Simulation summary

| compound | symmetry | system | theory | remark | result |
|---|---|---|---|---|---|
| MnAl | Pm-3m | +2% biaxial strain in the (111) plane, other dimensions held | HSE | without LO-TO splitting | highest zone-center phonon frequency 284 cm⁻¹ |
| Zn₄HfZr₃ | P4/mmm | - | WC | - | formation energy -0.28 eV per atom |